At the GGA-PBEsol level, CaNaSb (No. 216) shows a me* of 0.54 m_0.
At the HISS level, AsGd2O8V (No. 119) (1 + 1 superlattice) shows a me* of 1.76 m_0.
According to HSE12, Hf2Au2InGa (R3m) (1 + 1 superlattice) has a me* of 0.32 m_0.
At the MGGAC level, Cd2HgMgSe4 (No. 82) (1 + 1 superlattice) shows a me* of 0.17 m_0.
At the r²SCAN level, AsCsCu3KPRb (No. 160) (2 + 2 superlattice) shows a me* of 0.55 m_0.
According to r²SCAN+D3(BJ), AlInSe3 (No. 160) has a me* of 0.17 m_0.
According to AM05, Ga4SSe4Te (No. 25) (2 + 2 superlattice) has a me* of 0.19 m_0.
According to LAK, As2Ge2K4PSbSn2 (No. 8) (1 + 1 superlattice) has a me* of 0.22 m_0.